Computed values

[DFT (PBEsol)] VPt3 (311) surface (space group Pm-3m, No. 221), 4.7 Å film: total magnetic moment per atom = 0.0 μ_B/atom